First-principles data

- VW3S2Se6 (P-6m2): rev-vdW-DF2 net magnetization 0.07 μ_B/atom
- CuAgPtCo (Pmm2): PBEsol+SOC net magnetization 0.47 μ_B/atom
- ordered CrTa₀.₅Nb₀.₅C₂ (R3m), R3m configuration, 20% heteroatomic pairs: r2SCAN net magnetization 0.52 μ_B/atom
- AlCr₂HfC₂ (P6₃/mmc): AM05 net magnetization 0.46 μ_B/atom
- Ga₃Co₄Cr (P4/mmm), at a pressure of 8 GPa: HSE06 net magnetization 0.66 μ_B/atom; vs lab value: CoCr0.25Ga0.75 (alloy) at ambient pressure: saturation moment per atom = 0.35 μB (0 K, quenched, bulk magnetic measurements)
- C16Co2F24Se8 (P-1), on the lattice of C16Co2F24S8: r2SCAN net magnetization 0.04 μ_B/atom
- W₂TiCr₂N₅ (P3m1), (0001) in-plane biaxial strain of +2%: PBEsol net magnetization 0.17 μ_B/atom
- MoWAl6 (C2/m): PBEsol (remark: doubtful) net magnetization 0.01 μ_B/atom
- MnBeTe₂ (I4̄2d): HSE06 net magnetization 0.00 μ_B/atom
- MnRbSb (P4/nmm), at the lattice parameters of RbMnBi: rev-vdW-DF2+SOC net magnetization 0.00 μ_B/atom
- Mn₆ZrGe₆ (P6/mmm), 120° spin configuration: rVV10 net magnetization 0.00 μ_B/atom
- OsLaRa₂O₆ (Fm3̄m), (001) in-plane biaxial strain of +3%: HSE06 net magnetization 0.30 μ_B/atom